Simulation summary

We ran r2SCAN on Al2 Bi1 K1 O12 Ti2 Y2(011) (space group #1) and found that its surface energy σ is 1.08 J/m^2.